Simulation summary

According to r²SCAN, RbCuZnTe$_{2}$ (I-4m2, no. 119) has an E$_{form}$ of -0.65 eV atom⁻¹. According to r²SCAN, TaMnSb (I4/mmm) has an E$_{form}$ of -0.17 eV atom⁻¹. At the r²SCAN+rVV10 level, KNaGa2Ti4O12 (P21/m) shows an E$_{form}$ of -2.86 eV atom⁻¹. At the r²SCANh level, Sr$_{16}$PdSn$_{7}$O$_{32}$ (P-1, no. 2) shows an E$_{form}$ of -2.56 eV atom⁻¹.